First-principles data

At the r2SCAN meta-GGA level, the (112) surface of NdNi2As2 (P4/nmm) shows a CH<sub>4</sub> adsorption energy ΔE<sub>ads</sub> in the molecular state from r2SCAN of -0.27 eV. According to r²SCAN+rVV10, Sn<sub>17</sub>BSe<sub>35</sub>F (#8) has a density of 5.66 g/cm^3 and an energy of cohesion of 3.43 eV per atom. At the learned potential, on a structure that it relaxed and DFT didn't level, LaPt<sub>6</sub>B<sub>2</sub>(10-10) surface (#191) shows a C adsorption energy from a machine-learned potential (geometry optimized with that potential, not DFT) of 2.41 eV, a MLIP adsorption energy of CH<sub>3</sub> at the MLIP-relaxed geometry, without DFT relaxation of -0.16 eV and an E<sub>ads</sub>(C) − E<sub>ads</sub>(CH<sub>3</sub>) (ML potential energies and geometry, not DFT-relaxed) of 2.57 eV. At the optB86b-vdW level, 3R-MoSe<sub>2</sub> shows a density of 6.85 g/cm^3 and an energy relative to competing phases of -267 meV per atom. In the lab, MoSe2 (P63/mmc) shows a density of 6.9 g/cm³.